Computed values

r²SCAN on HSE06 geometries gives the O-Mg pair (O(C)–Mg(C)) in cubic diamond (carbon) (charge -1, spin 1/2, about Cs symmetry, nucleus: C with 4 C at 1.53 to 1.54 Å, 3.7 Å from the atom with the most spin, mean of 2 alike) (remark: in a test radical the isotropic part was over 25% off the all-electron value) an isotropic ¹³C hyperfine coupling constant of 13.3 MHz and a b(¹³C) (where A∥ = a + 2b) of 1.54 MHz.
HSE06 hybrid DFT gives a N_3≡Ge configuration, Ge substituting for the dangling-bond Ga, near the interface of SiO2 on the polar Al0.25Ga0.75N faces (Al0.25Ga0.75N side of interface 1 with SiO2 (Al0.25Ga0.75N(0001), metal polarity), distance 0.5 Å) (remark: one site in one model; the defect moves or rebonds away from this site; a hybrid's energy for a metal is a doubtful reference; not checked against measurements) a passivation reaction energy (negative if exothermic) exchanging atoms with Ge and α-Ga (Fermi level at mid-gap of Al0.25Ga0.75N) of 0.88 eV.
DD-r²SCAN + one-dimensional multiphonon theory with HSE06 coupling gives vanadium on the Ti site in anatase titanium(IV) oxide (M_tot = 1 μ_B at q = 0, M_tot = 2 μ_B at q = -1) (remark: such values missed their lab check badly, and real capture can be far faster) an electron capture cross-section σ_n at 300 K via direct multiphonon emission, defect charge q = 0 before capture of 4e-14 cm².
r²SCAN+rVV10 gives a C atom (bonded to H, 2 C and Ru; one of 4 alike) of intact adsorbed RuCp2 on bare W(110) (coverage 0.88 per nm²) (remark: partly dissociated, with a bond stretched by over 18%) a d_C-H of 1.08 Å, a minimum C–C bond length of 1.41 Å, a d_max(C–C) of 1.43 Å, a d_C-Ru of 2.34 Å and a vertical position with respect to the top non-H surface atom prior to adsorption of 3.5 Å.
optB88-vdW//rev-vdW-DF2 gives Si3H8(ads) → SiH3SiH2(ads) + SiH3(ads) on Si-terminated WSi2(112) (tetragonal phase) precovered with 4.8×10¹⁴ CH3 per cm² (periodic surface cell of 1.24 square nanometres) (remark: not checked against measurements; the layer rearranges into a higher form than its reference, and a lower one may exist) a ΔE_rxn (species adsorbed separately) of 0.64 eV.
HSE06 on r²SCAN geometries gives an O atom (bonded to 1 In and 2 Ga at 1.81 to 2.27 Å) in amorphous In-Ga-Zn oxide (In:Ga:Zn = 3:2:1) (defect-free, quenched sample 6) (remark: such values missed their lab check; a learned potential made the glass) a C_Q(¹⁷O) of 4.90 MHz.
HSE06 on r²SCAN geometries gives an O atom (bonded to 2 In and 1 Ga; 3.65 Å from the defect) at interstitial H (charge -1; as H on metal; nearest metals Zn at 1.6 Å, In at 1.9 Å, In at 3.0 Å, In at 3.4 Å and In at 3.5 Å) in amorphous In-Ga-Zn oxide (In:Ga:Zn = 3:1:1) (remark: such values missed their lab check; a learned potential made the glass; usually not the lowest form at this charge) a C_Q(¹⁷O) of 4.24 MHz.
LAK on r²SCAN geometries gives a Ga atom (bonded to 4 O; 3.64 Å from the defect) at an O vacancy holding one H (charge +1; as H on metal; the missing O was bonded to 1 In and 2 Ga; nearest metals Ga at 1.9 Å, Ga at 2.1 Å, In at 2.2 Å, Ga at 3.6 Å and Ga at 3.6 Å) in a-InGaO (In:Ga = 1:5) (remark: such values missed their lab check; a learned potential made the glass) a ⁷¹Ga QCC (C_Q) of 32.3 MHz.
r²SCAN+rVV10 gives the etch step (*Ge)GeH3 + *Ge-H → *Ge + *Ge + GeH4(g) (GeH4 leaving, with a neighbour's H; once the site has reacted with 2 H2) on H-terminated Si0.5Ge0.5(100)-(2×1) with one H per dimer atom (lateral cell size: 1.22 nm²) (remark: this method missed its lab check on barriers; one random arrangement of the alloy) an energy barrier of 1.66 eV.
r2SCAN meta-GGA gives gallium(III) antimonide (#216) ((111) equi-biaxial tensile straining with free Poisson relaxation perpendicular to the plane) a change in volume when biaxially strained by 12% of 19.7 %, a change in volume when biaxially strained by 14% of 23.3 %, a change in volume when biaxially strained by 16% of 26.9 %, a change in volume when biaxially strained by 18% of 30.4 %, a change in volume when biaxially strained by 20% of 33.7 % and a change in volume when biaxially strained by 22% of 37.1 %.
r²SCAN+rVV10 with HSE06 band edges + a hydrogenic model with r²SCAN's band mass predicts that Gd on the Mg site in ordered Mg0.5Zn0.5Se (#115) (ordered phase of the alloy) (remark: the host's gap may be too narrow; this method missed its lab check; 4f levels left out) has a (0/+) charge transition level above the VBM of 2.90 eV and a (0/+) charge transition level below the CBM of 0.04 eV.
DD-PBE0 on HSE06 geometries predicts that Ag on the Mg site in B1 magnesium monoxide (charge 0, spin 1/2, about D4h symmetry, nucleus: Ag with 6 O at 2.14 to 2.26 Å, part of the defect and with the most spin) has a Voronoi spin population of the atom of 0.534 electrons.
r²SCAN+rVV10 gives the reaction SnH2* → SnH* + H* (decomposition of an adsorbed fragment; the group's H moves to a surface Ge atom that is two bonds from its site) bridging the two atoms of one dimer (Ge and Ge) on otherwise clean Ge(001)-(2×1) surface (2.56 nm² simulation cell) a transition-state interatomic distance of the H–Ge bond made in the reaction of 2.03 Å, a TS bond length of the Sn–H bond that is cleaved of 1.87 Å and a lower limit of the transition-state imaginary frequency of 87 cm-1.
rev-vdW-DF2 predicts that the splitting of Ni(CH3)Cl* into NiCl* and CH3* on the Ni2Al3(10-11) surface with aluminum as the outermost layer (remark: the saddle has no imaginary mode on a rigid slab) has a d(Ni–C) at the transition state for the bond being cleaved of 3.34 Å, a Bader charge on the adsorbate in the transition state (net) of -3.06 e and a ΔE_ZPE‡ for the forward reaction of -0.01 eV.
r2SCAN meta-GGA predicts that a Zn atom (bonded to 4 O; 3.27 Å from the defect) at an O vacancy holding two H (charge +2; as one H on metal and a hydroxyl; the missing O was bonded to 4 Zn; nearest metals Zn at 1.9 Å, Zn at 1.9 Å, Zn at 2.1 Å, Zn at 3.2 Å and Zn at 3.4 Å) in amorphous In-Zn oxide (In:Zn = 1:3) (remark: such values missed their lab check; a learned potential made the glass; the sign means little, as η is near 1) has a C_Q(⁶⁷Zn) of 12.5 MHz and an asymmetry parameter η of the electric field gradient tensor of 0.97.
PBEsol at r²SCAN's lattice gives the H-vacancy pair (H(i)–V(Ge)) in quartz-type germanium(IV) oxide (charge -1, C1 symmetry, local vibrational mode: the highest of 5, mainly a stretch of O-H) (remark: rough, as the stretch pulls hard on its neighbours) a harmonic frequency calculated in the 72-atom host supercell with one k-point of 2208 cm-1.
r2SCAN meta-GGA predicts that Ir on In's site in bixbyite In2O3 (Ia-3) (on the In site with 6 O neighbours at a mean 2.18 Å, net spin 3 μB at charge +3 and 2 μB at charge +2) (remark: one charge would lose its carrier to a band; such values missed their lab check) has a Franck–Condon relaxation energy in charge state +3 after a vertical transition from charge state +2 of 0.52 eV, a HR factor, q = +3, starting at the q = +2 geometry of 12, an effective phonon frequency ħΩ for charge state +3 in the +3/+2 configuration coordinate diagram of 34 meV, a Franck–Condon relaxation energy in charge state +2 after a vertical transition from charge state +3 of 0.54 eV, a HR factor, q = +2, starting at the q = +3 geometry of 12 and an effective phonon frequency ħΩ for charge state +2 in the +3/+2 configuration coordinate diagram of 37 meV.
r²SCAN+rVV10 predicts that a short-circuited capacitor of (001)-oriented monoclinic HfO2 (space group P21/c) with (0001)-oriented ruthenium electrodes (8 cation planes thick, clamped to the polar phase's lattice, twofold axis a along the polar phase's long axis, hcp Ru strained to fit the film, abrupt single-domain model, at the wider of its two interfaces) (remark: not checked against measurements; the electrode is strained by up to 6.4%) has a number of contacts per unit area between film O and electrode Ru atoms of 11.5 per nm², a closest O(film)···Ru(electrode) contact of 2.12 Å, a mean contact distance between the film's oxygen and the electrode's ruthenium atoms of 2.21 Å, a number of contacts per unit area between film Hf and electrode Ru atoms of 25.5 per nm², a closest Hf(film)···Ru(electrode) contact of 2.87 Å and a mean contact distance between the film's hafnium and the electrode's ruthenium atoms of 3.28 Å.
HSE06 ΔSCF on r²SCAN geometries predicts that an O atom (neighbours Ga at 1.82 Å (which has 4 O), Zn at 1.87 Å (3 O), Zn at 1.90 Å (4 O); 2.38 Å from the defect) at an O vacancy holding two H (charge 0; as two H on metals; the missing O was bonded to 1 Ga and 3 Zn; nearest metals Zn at 1.7 Å, Zn at 2.0 Å, Ga at 2.3 Å, Zn at 2.9 Å and Ga at 3.2 Å) in amorphous multicomponent oxide with In, Ga and Zn cations in a mole ratio of 1:3:2 (remark: not checked against measurements; a learned potential made the glass) has an O 1s XPS binding energy shift vs. the mean over O atoms in the defect-free film of -1.18 eV.
r²SCAN ΔSCF on HSE06 geometries gives an N atom (bonded to 3 Ge at 1.82 to 1.92 Å; 3.7 Å from the defect's centre; 0.9 Å into the amorphous GeO2 from the interface) at a Ge dangling bond (backed by three Ge) (charge -1; 0.5 Å into the Ge from the interface) in a stack of N-incorporated GeO2 on Ge(001) (remark: atoms' shifts narrowly missed their lab check; one small model of the interface) a defect-induced shift in the N 1s binding energy of the same atom of -0.34 eV.
HSE06 hybrid DFT predicts that the Ti-Mg pair (Ti(Zr)–Mg(Zr)) in baddeleyite (zirconium(IV) oxide) (charge -1, spin 1/2, about C1 symmetry, nucleus: Zr with 7 O at 2.06 to 2.26 Å, 2.26 Å from the atom with the most spin) (remark: this charge is never the stable one; the isotropic part is numerically unsure by about 3 MHz; the isotropic part lacks core polarization) has a smallest-magnitude principal value of the ⁹¹Zr hyperfine tensor of 10.8 MHz, a ⁹¹Zr principal hyperfine coupling constant of intermediate magnitude of 11.5 MHz and a ⁹¹Zr hyperfine interaction tensor eigenvalue of greatest magnitude of 12.4 MHz.
DFT (PBEsol) gives Bi at the Σ7(111) twist GB in fcc Cu (1.16 nm² per solute atom) (remark: the same calculation in r2SCAN missed its lab check) a min E_seg vs. substitutional solute in bulk Cu (E_seg < 0: segregation favored) of -0.54 eV.
r2SCAN meta-GGA predicts that the vacancy-vacancy pair (V(O)–V(O)) in alpha-quartz silicon(IV) oxide (#154) (total magnetization (μB): 0 for q = 0, 1 for q = -1, metastable minimum for q = 0) (remark: this method missed its lab check) has a (-/0) charge transition level above the VBM of 5.89 eV and a (-/0) charge transition level below the CBM of 0.72 eV.
r2SCAN meta-GGA predicts that O_i in a-In-Zn-O (In:Zn = 2:1) (at a site where it rests at charge 0 as a peroxide ion, with O bonded to In at 2.21 Å, In at 2.27 Å, In at 2.27 Å, and O bonded to In at 2.09 Å, In at 2.36 Å, In at 2.64 Å, Fermi level at the conduction band minimum, against ½O2) (remark: a learned potential made the glass; not checked against measurements, and a related check on crystals missed; a single hole may be bound too weakly; one site in one model; includes a lasting rearrangement of the glass) has an E_form, charge state -1 of 0.04 eV.
LAK on r²SCAN geometries predicts that the P-4m2 phase of GaAlAs2 with tellurium substituted for 3.12% of its arsenic atoms (6.8×10²⁰ dopants per cm³) (ordered alloy supercell, periodic charge-neutral doping, pristine r2SCAN lattice constants, SOC not included) (remark: not checked against measurements) has a number of conduction electrons per impurity atom of 1.
a mean-field microkinetic model on optB88-vdW//rev-vdW-DF2 (worse than guessing on published processes) gives thermal ALD of Mo2N on Mo/N-terminated β-Mo2N(001) from Mo(N(CH3)2)4, then NH3 (doses: 10 Pa for 2 s then 100 Pa for 10 s, with 5 s purges) (remark: this model missed its lab check; the model lacks some of a nitride's states, so a lack of growth may be false; the model has no sink for the precursor's carbon, so any that stays limits growth; saturation is unsure, as dense layers rebuild the surface; no growth of Mo2N, with solid C favoured; that may be false, as this functional puts deposition too far uphill) a net growth per cycle (GPC) of Mo at 400 °C of 0.081 atoms/nm² and a net growth per cycle (GPC) of N at 400 °C of 0.081 atoms/nm².
harmonic transition-state theory on rev-vdW-DF2 predicts that the reaction Al(N(CH3)2)(acac)* → Al(acac)* + N(CH3)2* on Al-terminated NiAl(100) (acac: acetylacetonate) (remark: this method missed its lab check on barriers) has a log10 of the forward rate constant in s⁻¹ at 200 °C of 3.7, a log10 of the forward rate constant in s⁻¹ at 300 °C of 5.3, a log10 of the forward rate constant in s⁻¹ at 400 °C of 6.3 and a log10(k_rev/s⁻¹) at 300 °C, per site at unit coverages of 7.8.
r2SCAN meta-GGA predicts that La on Hf's site next to Y on Zr's site in HfZrO4 (Pc) (polar orthorhombic phase, Hf and Zr in alternate (001) planes, charge 0) has a q_Bader(O) for one atom 1.3 Å from the defect center of -1.33 e, a q_Bader(O) for one atom 1.6 Å from the defect center of -1.35 e, a q_Bader(O) for one atom 2.5 Å from the defect center of -1.30 e, a q_Bader(O) for one atom 2.8 Å from the defect center of -1.35 e, a q_Bader(O) for one atom 2.9 Å from the defect center of -1.34 e and a q_Bader(O) for one atom 3.0 Å from the defect center of -1.36 e.
HSE06 on r²SCAN geometries predicts that an O atom (bonded to 1 In, 1 Ga and 1 Zn; 3.25 Å from the defect) at an O vacancy holding two H (charge 0; as one H on metal and a hydroxyl; the missing O was bonded to 2 In and 1 Ga; nearest metals Ga at 1.9 Å, In at 2.3 Å, In at 2.5 Å, Zn at 3.2 Å and Zn at 3.8 Å) in amorphous multicomponent oxide with In, Ga and Zn cations in a mole ratio of 5:1:6 (remark: such values missed their lab check; a learned potential made the glass; it may ionize in a larger cell) has a C_Q(¹⁷O) of 4.09 MHz.
ωB97M-V/C-PCM//B3LYP-D4 predicts that the aqueous cleavage of the Si-N bond of SiF2-NH in the ring SiF2NH(SiH2NH)3 (a cluster model of silicon nitride) by F⁻ (3 further explicit waters, etchant at 1 mol/L, associative path) (remark: this method missed its lab check; ωB97M-V's Si-N barriers are far below those from measured etch rates) has a Gibbs free energy barrier at 25 °C (largest rise from the reactants or any preceding minimum, including off-path minima) of 68.9 kJ/mol and a log10 of the Eyring rate constant per bond (s⁻¹) at 25 °C and 1 M etchant of 0.7.
harmonic transition-state theory on optB88-vdW//rev-vdW-DF2 predicts that the reaction MoH2Cp2* → MoHCp2* + H* on Mo(110) precovered with 6.8 O per nm² (periodic surface cell of 1.75 square nanometres) (remark: the same calculation in rev-vdW-DF2 missed its lab check on clean surfaces' barriers; an adsorbate's ring lies on the surface, and has nearly left its metal; may be too fast, as any rise to the separated fragments isn't counted) has a log10 of the forward rate constant in s⁻¹ at 200 °C of 11.9, a log10 of the forward rate constant in s⁻¹ at 300 °C of 12.1 and a log10 of the forward rate constant in s⁻¹ at 400 °C of 12.3.
r2SCAN meta-GGA gives a Zn atom (bonded to 3 O; to 4 O without the defect; 2.73 Å from the defect) at interstitial H (charge -1; as a hydroxyl; nearest metals Zn at 2.5 Å, In at 2.7 Å, Zn at 2.7 Å, Zn at 2.8 Å and In at 3.1 Å) in amorphous multicomponent oxide with In, Ga and Zn cations in a mole ratio of 2:1:3 (remark: not checked against measurements; a learned potential made the glass; metals trap two of the electrons, and in HSE06 such forms are almost never as stable as charge +1; includes a lasting rearrangement of the glass; without the cell's charged background, about 0.2 eV higher per unit of positive charge; with the core hole its sign may differ) a Zn 1s binding energy shift in the initial-state approximation, relative to the Zn mean in the pristine film of 0.72 eV and an initial-state Zn 1s core-level binding energy shift relative to the same atom in the defect-free structure of 0.53 eV.